DFT results

Br atom transfer from adsorbed SiBr2I to the Si-terminated C54-TiSi2(111) surface, leaving SiBrI* was studied in RPBE//rev-vdW-DF2, where its activation energy (Ea) relative to the adsorbed reactant state equals 0.11 eV. Within optB88-vdW//rev-vdW-DF2, the elementary step acac* → CH3C(O)CHC(CH2)O* + H* on the (111) surface of molybdenum (acac: acetylacetonate) (remark: the same calculation in rev-vdW-DF2 missed its lab check) is found to have an activation energy (Ea) relative to the adsorbed reactant state of 0.43 eV. the reaction cyclo[CH2CHCHCHCHCH]* → C6H6* + H* on Si-terminated tetragonal MoSi2(112) was studied in rev-vdW-DF2 (remark: this method missed its lab check), where its activation energy (Ea) relative to the adsorbed reactant state equals 0.77 eV. Within RPBE//rev-vdW-DF2, the elementary step cyclo[CCHCHCHCHCH]* → cyclo[CCCHCHCHCH]* + H* on the Rh(211) surface is found to have an activation energy (Ea) relative to the adsorbed reactant state of 0.79 eV. Within optB88-vdW//rev-vdW-DF2, the reaction CHNH2* → NH2* + CH* on Si-terminated TaSi2(10-12) (remark: the same calculation in rev-vdW-DF2 missed its lab check; the surface itself rearranges) is found to have an activation energy (Ea) relative to the adsorbed reactant state of 0.95 eV. Within RPBE//rev-vdW-DF2, CNH(ads) → CN(ads) + H(ads) on the Ir(111) surface is found to have an activation energy (Ea) relative to the adsorbed reactant state of 1.55 eV. the bond-breaking step NH3* → NH2* + hydrogen adatom on ruthenium (0001) with a preadsorbed CH2CHCHCH2 density of 2.0 nm⁻² (A = 1.02 nm²) was studied in r2SCAN+rVV10//rev-vdW-DF2 (remark: the same calculation in rev-vdW-DF2 missed its lab check on clean surfaces' barriers), where its activation energy (Ea) relative to the adsorbed reactant state equals 1.07 eV, its reverse activation barrier from the separately adsorbed products equals 1.52 eV and its difference in gas-referenced transition-state energy between the covered and clean surfaces (covered − clean) equals 0.29 eV. Within rev-vdW-DF2, the reaction CHCC* → CH* + C2* on Si-terminated NbSi2(10-12) (remark: this method missed its lab check; the surface itself rearranges) is found to have an activation energy (Ea) relative to the adsorbed reactant state of 1.38 eV. bond cleavage in MoNI3* yielding MoNI2* and I* on the Mo/N-terminated (001) facet of β-phase Mo2N was studied in RPBE//rev-vdW-DF2 (remark: the program warned about an electronic state), where its activation energy (Ea) relative to the adsorbed reactant state equals 0.05 eV. the elementary step CH3CCH* + * → CH3CC* + H* on θ-CuAl2(001) with Al termination was studied in rev-vdW-DF2 (remark: this method missed its lab check), where its activation energy (Ea) relative to the adsorbed reactant state equals 1.56 eV and its transition-state energy referenced to the vapor-phase reactant equals -0.65 eV. the reaction CH3CH2CH2CH2* → CH3CH2CH2CH* + H* on Co/Si-terminated CoSi(100) was studied in r2SCAN+rVV10//rev-vdW-DF2 (remark: the same calculation in rev-vdW-DF2 missed its lab check; the slab's lower magnetic state isn't used), where its activation energy (Ea) relative to the adsorbed reactant state equals 0.53 eV. Within RPBE//rev-vdW-DF2, the reaction W(CH3C(CH2)(CH3)N)((CH3)3CN)(N(CH3)2)2* → W((CH3)3CN)(N(CH3)2)2* + CH3C(CH2)(CH3)N* on Si-terminated tetragonal WSi2(112) is found to have an activation energy (Ea) relative to the adsorbed reactant state of 1.84 eV. CH3NCH(ads) → CH2NCH(ads) + H(ads) on Si-terminated CoSi2(111) was studied in RPBE//rev-vdW-DF2, where its activation energy (Ea) relative to the adsorbed reactant state equals 1.53 eV. Within RPBE//rev-vdW-DF2, CH2C(C)O(ads) → CH2CO(ads) + C(ads) on Pt(111) is found to have an activation energy (Ea) relative to the adsorbed reactant state of 0.82 eV. the reaction SiCl2OC(CH3)(CHC(CH3)(O))* → SiClOC(CH3)(CHC(CH3)(O))* + Cl* on Ni/Si-terminated NiSi(010) (axes b < a < c) was studied in RPBE//rev-vdW-DF2, where its activation energy (Ea) relative to the adsorbed reactant state equals 0.50 eV. CH3C(O)N(ads) → CH3CO(ads) + N(ads) on the Co(0001) surface was studied in RPBE//rev-vdW-DF2, where its activation energy (Ea) relative to the adsorbed reactant state equals 1.03 eV. Ta(C2H5)Br4(ads) → TaBr4(ads) + C2H5(ads) on Al3Ta(110) with Al termination was studied in rev-vdW-DF2 (remark: this method missed its lab check; the barrier may be too low, as DFT didn't follow the whole path), where its activation energy (Ea) relative to the adsorbed reactant state equals 0.20 eV. Within optB88-vdW//rev-vdW-DF2, decomposition of surface-bound CH3N to CH2N* and H* on Ru/Si-terminated CsCl-type RuSi (110) (remark: the same calculation in rev-vdW-DF2 missed its lab check) is found to have an activation energy (Ea) relative to the adsorbed reactant state of 0.97 eV. the surface dissociation step CH2CH* + * → C2H2* + H* on Hf/N-terminated HfN(100) was studied in r2SCAN+rVV10//rev-vdW-DF2 (remark: the same calculation in rev-vdW-DF2 missed its lab check; the program warned about an electronic state), where its activation energy (Ea) relative to the adsorbed reactant state equals 0.88 eV. Within r2SCAN+rVV10//rev-vdW-DF2, the surface reaction IrCl(CO)3* → Ir(CO)3* + Cl* on the Si-terminated IrSi(011) surface (axes b < a < c) (remark: the same calculation in rev-vdW-DF2 missed its lab check; it probably has a faster way to split) is found to have an activation energy (Ea) relative to the adsorbed reactant state of 0.27 eV and a transition-state energy referenced to the vapor-phase reactant of -3.17 eV. Within r2SCAN+rVV10//rev-vdW-DF2, CHOH(ads) → CH(ads) + OH(ads) on Mo5Si3(110) with Si termination (remark: the same calculation in rev-vdW-DF2 missed its lab check) is found to have an activation energy (Ea) relative to the adsorbed reactant state of 0.04 eV. the elementary step CH3CHNCH3* → CH3CNCH3* + H* on the Si-terminated (011) surface of MnP-type RhSi (axes b < a < c) was studied in RPBE//rev-vdW-DF2, where its activation energy (Ea) relative to the adsorbed reactant state equals 0.91 eV and its transition-state energy referenced to the vapor-phase reactant equals 0.28 eV. the reaction CH3N(CH2)NH2* → CH3N(CH)NH2* + H* on Ni(111) was studied in RPBE//rev-vdW-DF2, where its activation energy (Ea) relative to the adsorbed reactant state equals 0.71 eV. Within r2SCAN+rVV10//rev-vdW-DF2, the surface dissociation step AlClF2* + * → AlClF* + F* on Al/Ir-terminated IrAl(110) (remark: the same calculation in rev-vdW-DF2 missed its lab check) is found to have an activation energy (Ea) relative to the adsorbed reactant state of 0.84 eV and a transition-state energy referenced to the vapor-phase reactant of -1.63 eV.